Simulation summary

DFT (PBEsol) gives a (112̄0)-oriented surface of AsGa₂P (space group P3m1) (4.0 Å thin film) a valence band maximum below the vacuum level of 5.7 eV.
In experiments on Ni (Fm-3m), the mean surface energy is 2.28 J/m² (crystal-vapor). MEAM (force field) gives a (0001)-oriented surface of hexagonal close-packed Ni (14.1 Å thin film) a surface energy σ of 1.5 J m⁻².
PW91 predicts that InGa2Al3As4P2 (space group P1) (remark: doubtful: it includes the strain energy of another functional's geometry) has an energy of mixing ΔE_mix (reference states: InGa₂Al₃P₆ and InGa₂Al₃As₆, both in space group Cm) of 4.278 meV per atom.
DFT (PBEsol) predicts that Ba₂O₆PbZr (space group P4/mmm) has a calculated band gap of 0.6 eV.
rev-vdW-DF2 gives Snᵢ× in Sb₂SnTe₄ (space group R3̄m) (28-atom simulation cell, with respect to the elemental phases) a formation enthalpy of 1.8 eV.
DFT (LDA) gives MoN₂Ta (space group P3̄m1) a density of electronic states g(E) within roughly 0.2 eV on either side of the Fermi level of 0.384 states/eV per atom and a mean Fermi velocity ⟨vF⟩ of 6.290 10⁵ m/s.
DFT (PBE) predicts that As_In× (next to 3 As and 1 P) in As₂In₃P (space group P3m1) (simulation box of 24 atoms) has a mean outward displacement of first-shell atoms from the defect site of -0.040 Å and a largest displacement of a host atom of 0.088 Å.
DFT (PBE) gives Bᵢ× in MoN₃W₂ (space group R32) (simulation box of 24 atoms) a density of electronic states g(E) within roughly 0.4 eV on either side of the Fermi level of 0.430 states/eV per atom.
DFT (r2SCAN) gives Mg_Ca× (6-fold site) in AsBi₃Ca₂Mg₄ (space group P3m1) (simulation box of 30 atoms) a mean outward displacement of first-shell atoms from the defect site of -0.088 Å and a largest displacement of a host atom of 0.093 Å.
revPBE gives the (010) surface of AuAg (space group Pmmn) (12.1 Å film) a workfunction of 4.4 eV.
DFT (r2SCAN) gives Alᵢ× in AlAs₄In₄P (space group Cm) (30-atom simulation cell, with respect to the elemental phases) (remark: doubtful: it includes the strain energy of another functional's geometry) a formation enthalpy of 3.0 eV.
PET-OMAD-S (machine-learned potential) predicts that the (110) surface of rock-salt YN (space group Fm-3m) (3.4 Å film) has a surface energy σ of 1.7 J m⁻².
MACE-MPA-0 (machine-learned potential) predicts that a (010)-oriented surface of Ba₂LaNbO₆ (space group C2/m) (12.1 Å thin film) has a surface energy σ of 1.0 J m⁻².
optB86b-vdW predicts that a sheet of 2H-Te₂W (number of layers: 3) has a valence band maximum below the vacuum level of 4.8 eV.
DFT (PBE) gives the (010) surface of MgZn2O3 (space group Imm2) (4.9 Å film) a ⟨dNN⟩ of 1.901 Å, a separation of the film's two opposite outermost atomic planes of 3.194 Å and a minimum interatomic distance of 1.872 Å.
DFT (LDA) gives a (112̄0)-oriented surface of As₃In₄N (space group R3m) (6.1 Å thin film) a conduction band minimum below the vacuum level of 4.7 eV.
DFT (PBEsol) gives Si_As in As₂GaIn₅N₄ (space group P31m) (substitution level 1/6) a calculated HOMO-LUMO gap of 0.000 eV.
DFT (PBEsol) gives v_La× (site 1 of 3) in La₃O₆Y (space group P3m1) (simulation box of 40 atoms) a mean outward displacement of first-shell atoms from the defect site of 0.365 Å and a largest displacement of a host atom of 1.200 Å.
DFT (PBEsol) gives InAl3As4 (space group I-42m) a volume of 24 Å³ per atom.
PET-OMat-S (machine-learned potential) gives Sb_Zr in Se₂Te₂WZr (space group P3m1) (substitution level 1/4) (remark: doubtful: it includes the strain energy of another functional's geometry) a substitution energy of 3.1 eV.
revPBE predicts that AgAs₂CoSr (space group P4/nmm) has a density of electronic states g(E) within roughly 0.2 eV on either side of the Fermi level of 0.494 states/eV per atom.
PBE+D3(BJ) gives Oᵢ× in Al₃InN₄ (space group P3m1) (32-atom simulation cell, with respect to the elemental phases) (remark: doubtful: it includes the strain energy of another functional's geometry) a formation enthalpy of 0.6 eV.
DFT (PBE) predicts that a sheet of As₄I₃P₃ has an E_f of 0.0 eV per atom.
DFT (PBE) predicts that Mn₃Sn (space group P6₃/mmc) has an E_f of 0.1 eV per atom.